Calculated properties

## InAlPAs [R3m], Hg substituting for In, 1 in 7
SevenNet-l3i5 (machine-learned potential) results
substitutional energy: 0.89 eV

## TiP-type hafnium monophosphide, C substituting for P (site 2 of 2), 1 of 16 replaced
PET-OMat-S (machine-learned potential) results
substitutional energy: 0.90 eV

## Si3H, Al substituting for Si (site 2 of 3) in a sheet, 1 in 24
PBE results
remark: doubtful: it includes the strain energy of another functional's geometry
substitutional energy: 0.99 eV

## rhombohedral sodium metaniobate [R3c], Ti substituting for Nb, 1 of 8 replaced
LDA results
substitutional energy: 1.57 eV

## germanium(IV) selenide (GeSe<sub>2</sub>) [Fdd2], Ga substituting for Ge (site 1 of 2), 1 of 12 replaced
revTPSS results
remark: doubtful: it includes the strain energy of another functional's geometry
substitutional energy: 0.03 eV

## barium titanium oxide (BaTiO<sub>3</sub>) [Cmm2], N substituting for O (6-fold site), +2.4% biaxial strain in the (110) plane, 1/18 doping
r2SCAN results
remark: doubtful: it includes the strain energy of another functional's geometry
substitutional energy: 4.94 eV

## stannite-type copper zinc tin selenide, Ga substituting for Sn, 1 of 4 replaced
PET-OMat-S (machine-learned potential) results
substitutional energy: -0.56 eV

## Ca-Li compound CaLi<sub>2</sub> [I4<sub>1</sub>/amd], La substituting for Ca, 1 of 8 replaced
PET-MAD-S 1.6 (machine-learned potential) results
substitutional energy: 0.42 eV

## Ge<sub>11</sub>Si<sub>3</sub> [Cm], In substituting for Si (site 2 of 3), 1 of 9 replaced
MACE-MPA-0 (machine-learned potential) results
substitutional energy: 0.66 eV

## ordered Sc<sub>0.5</sub>Al<sub>0.5</sub>N [Cm], Ti substituting for Sc (site 3 of 3), 1 of 6 replaced
TPSS results
remark: doubtful: it includes the strain energy of another functional's geometry
substitutional energy: 1.23 eV

## tetragonal lead titanium oxide, Ba substituting for Pb, 1 of 6 replaced
LDA results
remark: doubtful: it includes the strain energy of another functional's geometry
substitutional energy: -4.72 eV

## Hf<sub>3</sub>InN<sub>4</sub> (hafnium indium nitride) [Pm-3m], Zr substituting for Hf, 1 of 24 replaced
r2SCAN results
substitutional energy: -0.24 eV

## Zr<sub>2</sub>TiN<sub>3</sub> (zirconium titanium nitride) [P-3m1], Ta substituting for Zr, 1 of 8 replaced
SevenNet-0 (machine-learned potential) results
substitutional energy: 1.18 eV

## C<sub>3</sub>Si<sub>2</sub>W [P3m1], As substituting for C (site 4 of 6), 1 of 24 replaced
PBE results
substitutional energy: 2.87 eV

## ordered GaP<sub>0.4</sub>As<sub>0.6</sub> [Cm], Se substituting for As (site 2 of 3), 1 of 9 replaced
PBE results
remark: doubtful
substitutional energy: 0.26 eV

## orthorhombic MgSiN2 [Pna21], C substituting for N (site 1 of 2), 1 in 16
MACE-MPA-0 (machine-learned potential) results
substitutional energy: 3.16 eV